DFT results

Q: What does r2SCAN+rVV10 give for trimethylgallium adsorbed on a full inhibitor layer of butanethiol (bound by BuSH → C4H9S* + ½ H2; 5.6 per nm²), less one molecule per cell, on bare (100) face of TiN (1.78 nm² cell) (remark: the reference layer relaxed to a lower form)?
A: The shortest gallium–hydrogen distance, from the molecule to an inhibitor is 2.71 Å, the precursor Ga height relative to the top of the undisturbed layer (highest heavy atom) is 1.7 Å and the q_Bader of the adsorbed molecule is 0.00 e.